Calculated properties

We ran r²SCAN on C10H12CdN10O12 (space group P-1) and found that its r2SCAN gap without the coupling is 3.69 eV.
When SrO (strontium oxide) (space group P63/mmc) is calculated with r²SCAN, the r2SCAN gap without the coupling is 3.70 eV. Measurements on SrO (Fm-3m) find a band gap of 5.8 eV.
When Rb2SbClF6 (space group C2/m) is calculated with r²SCAN, the r2SCAN gap without the coupling is 2.98 eV.
We ran r²SCAN on MgSb4Te7 (space group P-3m1) and found that its r2SCAN gap without the coupling is 0.45 eV.
We ran r²SCAN on Ca2HfTiN4 (space group P2/m) and found that its r2SCAN gap without the coupling is 0.47 eV.
We ran r²SCAN on C10H18N4O6 (space group P-1) and found that its r2SCAN gap without the coupling is 4.69 eV.
We ran r²SCAN on RbAuH4 (space group C2/c) and found that its r2SCAN gap without the coupling is 3.94 eV.
When CsNaPtAs2 (space group Cmcm) is calculated with r²SCAN, the r2SCAN gap without the coupling is 0.45 eV.